1. Y7B (#4): r2SCAN largest atomic moment 0.40 μB, magnetisation 0.19 T, size of the spin polarisation at Fermi level 27 %